Compound & Case & Functional & Remark & Result \\
\hline
clean Ge(111)-2×2 with adatoms & reaction BCl3(g) → BCl2* + Cl* (dissociative adsorption; BCl2 goes to the Ge rest atom and Cl to the Ge adatom) at an adatom and the nearest rest atom (bare Ge and bare Ge), 1.66 nm² cell & HSE06-D3(BJ)//r2SCAN+rVV10 & not checked against measurements & ΔE$_{ads}$ before reaction (negative if bound) -1.18 eV; E(product) − E(separated reactants) -1.16 eV \\
fluorinated β-Ga2O3(010), with 2.9 terminal F and 8.7 bridging F per nm² & etch step *GaF3 + HCl(g) → *GaF3-Cl + H (on 1 O), where Cl is shared with Ga (HCl splitting its H-Cl bond), 1.37 nm² cell & rev-vdW-DF2//r2SCAN+rVV10 & not checked against measurements; the surface is metastable, as it has a lower form & energy of adsorption before reaction (negative = favourable) -0.62 eV; energy of the same dissociation relative to the separated reactants, product in its lowest-energy structure found even if bonded otherwise than in the equation -0.90 eV \\